At the PET-OMat-S (machine-learned potential) level, SnSi4 in R-3m shows a directionally averaged lattice thermal conductivity κ_L at 300 K of 35.95 W/m-K, a 300 K lattice thermal conductivity (LTC) transverse to the c axis of 44.65 W/m-K, a κ_L along the c axis at 300 K of 18.56 W/m-K and an isotropic average of the lattice thermal conductivity tensor at 300 K in the absence of isotopic disorder of 39.36 W/m-K.
According to MN15-L, O2 Pd1 Rb2 in Immm has an electron band mass of 1.86 mₑ.
At the rVV10 level, Pt2 Se6 Sn1 in R3̄ (remark: doubtful: it relaxed to a cell whose proportions differ from the given one's by over 8%) shows a formation energy from the elements of -0.4 eV/atom.
At the r2SCAN level, AgAlGeSeS3 in P1 (remark: doubtful) shows a directional harmonic mean hole mass ⟨1/m_h*⟩⁻¹ of 1.347 mₑ.
At the PET-OMAD-S (machine-learned potential) level, ScAg2Ga in P4/mmm shows a lowest q = 0 optical phonon frequency ν_opt (minus sign if imaginary) of 88.34 cm-1.
At the SevenNet-0 (machine-learned potential) level, moncheite (PtTe₂) ((0001)-plane biaxial strain: -0.8%) (remark: without LO-TO splitting) shows a maximum zone-center phonon frequency (no LO-TO splitting) of 121 cm-1.
At the HSE06 level, InSeS in P21/c shows a theoretical E_gap of 2.1 eV.
At the HSE06 level, Br6 Ca1 Li2 Mg1 in R3 shows a theoretical E_gap of 5.6 eV.
According to HSE06, Br5 K3 Na2 in C2/m has a theoretical E_gap of 5.4 eV.
According to evGW@r2SCAN, MgCN2 in R-3m (+2% biaxial strain in the (0001) plane, other dimensions held) has a theoretical E_gap of 7.0 eV.
According to HSE06, TaMoCoPt in Pmmm has a K_0 of 274 GPa.
At the PBEsol level, LiGaSeS in I212121 (+0.75% biaxial strain in the (001) plane) shows a lowest q = 0 optical phonon frequency ν_opt (minus sign if imaginary) of 83.72 cm-1, a mean high-frequency relative permittivity of 5.534 and a static refractive index n(0) averaged over directions of 2.352.